Calculated properties

r2SCAN+rVV10 gives IrAsS3 [#9] a cell volume per atom of 19.9 Å3/atom. r²SCAN gives BaCu3PSe5 [#1] a cell volume per atom of 24.3 Å3/atom.